DFT (r2SCAN) run on non-crystalline InGaZnO4, O atom (bonded to 1 In, 1 Ga and 1 Zn; 3.51 Å from the defect) at an O vacancy holding one H (charge -1; as H on metal; the missing O was bonded to 3 In; nearest metals In at 1.9 Å, In at 2.0 Å, In at 2.2 Å, Zn at 3.0 Å and In at 3.1 Å) (remark: not checked against measurements; a learned potential made the glass; it may ionize in a larger cell; metals trap two of the electrons, and in HSE06 such forms are almost never as stable as charge +1; without the cell's charged background, about 0.2 eV higher per unit of positive charge; with the core hole its sign may differ) finished: initial-state oxygen 1s core-electron binding energy minus its mean value in the film without defects = -0.36 eV, initial-state ΔBE(O 1s) vs. the same atom without the defect = 0.12 eV